[r²SCAN] quaternary Heusler CrFeCoGa (F-43m) (remark: doubtful: the cells may be in different spin or electronic states, so their differences needn't come from the stated change; without LO-TO splitting): top zone-centre optical mode = 287 1/cm
[optB88-vdW] rhombohedral Ca2Rh3As (R-3m): electronic density of states near the Fermi level (within about 0.2 eV) = 0.526 states/eV per atom
[r²SCAN] monoclinic LaBiO2Se (P21/m), uniaxial strain ε = -3% along [001]: ε(0) = 26.9
[HSE06] cubic PdZn3N (Pm-3m): lowest optical phonon frequency at Γ (imaginary shown as negative) = -57.24 1/cm